First-principles data

Task: estimate the PET-OMat-S (machine-learned potential) result for TiWRu2Si4 (P2/m, monoclinic).
Answer: Hill-averaged shear modulus G_H 99.23 GPa, modulus of elasticity (Hill average) 252.4 GPa, polycrystalline Poisson's ratio ν (Hill average) 0.272, aggregate compressional wave velocity V_P 6.317 km s⁻¹, transverse acoustic velocity v_T in polycrystalline form 3.536 km s⁻¹ and Θ_D (elastic) 482.9 K

Q: What does MACE-MPA-0 (machine-learned potential) give for Cu2Co2In3Sn (Pmm2)?
A: The Hill-averaged shear modulus G_H is 25.49 GPa, the modulus of elasticity (Hill average) is 68.94 GPa, the polycrystalline Poisson's ratio ν (Hill average) is 0.352, the aggregate compressional wave velocity V_P is 3.646 km s⁻¹, the transverse acoustic velocity v_T in polycrystalline form is 1.741 km s⁻¹ and the Θ_D (elastic) is 224.6 K.

Q: What does rigid-ion Morse (force field) give for MnZrO3 (R3c, rhombohedral)?
A: The Hill-averaged shear modulus G_H is 93.06 GPa, the modulus of elasticity (Hill average) is 237.5 GPa, the polycrystalline Poisson's ratio ν (Hill average) is 0.276, the aggregate compressional wave velocity V_P is 7.591 km s⁻¹, the transverse acoustic velocity v_T in polycrystalline form is 4.223 km s⁻¹ and the Θ_D (elastic) is 605.6 K.

Q: What does PET-MAD-S 1.6 (machine-learned potential) give for W4VB6 (Cmmm, orthorhombic)?
A: The Hill-averaged shear modulus G_H is 181.6 GPa, the modulus of elasticity (Hill average) is 443.4 GPa, the polycrystalline Poisson's ratio ν (Hill average) is 0.220, the aggregate compressional wave velocity V_P is 6.173 km s⁻¹, the transverse acoustic velocity v_T in polycrystalline form is 3.696 km s⁻¹ and the Θ_D (elastic) is 571.6 K.

Q: What does EAM (force field) give for Co2Pt3 (C2/m)?
A: The Hill-averaged shear modulus G_H is 70.98 GPa, the modulus of elasticity (Hill average) is 195.1 GPa, the polycrystalline Poisson's ratio ν (Hill average) is 0.374, the aggregate compressional wave velocity V_P is 4.489 km s⁻¹, the transverse acoustic velocity v_T in polycrystalline form is 2.012 km s⁻¹ and the Θ_D (elastic) is 285.1 K.

Task: estimate the MACE-MPA-0 (machine-learned potential) result for Ni2AuIn2 (P3m1).
Answer: Hill-averaged shear modulus G_H 38.07 GPa, modulus of elasticity (Hill average) 101.5 GPa, elastic constant C11 148.0 GPa, elastic constant C12 90.91 GPa, elastic constant C13 58.84 GPa and elastic constant C33 205.1 GPa

Q: What does MACE-MPA-0 (machine-learned potential) give for Sc3Ga (Pm-3m, cubic)?
A: The Hill-averaged shear modulus G_H is 48.08 GPa, the modulus of elasticity (Hill average) is 116.0 GPa, the elastic constant C11 is 112.4 GPa, the elastic constant C12 is 42.46 GPa, the elastic constant C44 is 59.51 GPa and the polycrystalline Poisson's ratio ν (Hill average) is 0.206.

Q: What does MACE-MPA-0 (machine-learned potential) give for Au7Cu2In2 (Immm, orthorhombic)?
A: The Hill-averaged shear modulus G_H is 19.34 GPa, the modulus of elasticity (Hill average) is 54.52 GPa, the polycrystalline Poisson's ratio ν (Hill average) is 0.410, the aggregate compressional wave velocity V_P is 2.990 km s⁻¹, the transverse acoustic velocity v_T in polycrystalline form is 1.169 km s⁻¹ and the Θ_D (elastic) is 149.1 K.